Computed values

Formula  Space group  System  Method  Remark  Result
Ti2Cu3Al3  Pmmm  neutral Cu-on-Ti antisite, 32-atom cell, from the pure elements  r2SCAN-L  doubtful: it includes the strain energy of another functional's geometry  formation enthalpy 0.98 eV
ZrV3Mo2N6  P3m1  neutral C interstitial, 48-atom cell  HSE06  -  N(E) within ~0.4 eV of E_F 0.347 states/eV per atom
Sn₃NiPd₂La₃  P31m, #157  antimony-on-tin substitution (Sb_Sn), 1 in 9  HSE06  -  N(E) within ~0.4 eV of E_F 0.337 states/eV per atom
(110) InZnY₂ surface  Fm-3m, #225  12.8 Å film  r2SCAN+SOC  -  work function φ 3.73 eV
Zr3V2Ge3  P63/mcm  neutral Zr interstitial, 32-atom cell, from the pure elements  PBEsol  -  formation enthalpy 3.39 eV
Sc8GeAs5  I-4  neutral As vacancy (site 2 of 2), 28-atom cell  HISS  -  N(E) within ~0.4 eV of E_F 0.804 states/eV per atom
Ga₂SeSTe  Cc, #9  -  SG4  -  electron effective mass 0.35 m_0
(10-10) InHf₅ surface  P-62m, #189  18.8 Å film  HSE06  doubtful: it includes the strain energy of another functional's geometry  surface energy per unit area 2.22 J/m2
(10-10) Sn₃NiRh₂La₃ surface  P-62m, #189  6.5 Å film  PBEsol  -  work function φ 2.54 eV
Hf₃S₂SeTe₃  Cm, #8  -  rVV10  -  N(E) within ~0.4 eV of E_F 0.204 states/eV per atom
Al₄Pt₂Mn  R-3m, #166  -  MS-PBEl  -  N(E) within ~0.4 eV of E_F 0.403 states/eV per atom; spin polarisation of the electronic states near the Fermi level -15.85 %; largest local magnetic moment (spin contribution) 3.498 μB
Sn₂Zr₂S₃Se₅  P3m1, #156  neutral tin antisite on the sulfur site (Sn_S) (site 3 of 3), 36-atom cell  r2SCAN+rVV10  doubtful: the moment doesn't fit the electron count, so bands are partly filled on this k-mesh  total spin moment m_s of the cell 2.47 μB; largest local magnetic moment (spin contribution) 0.736 μB